| compound | space group | functional | calculated electronic band gap [eV] |
|---|---|---|---|
| triclinic Rb2LiInBr2Cl4 | P-1, No. 2 | PBEsol+D3(BJ) | 3.10 |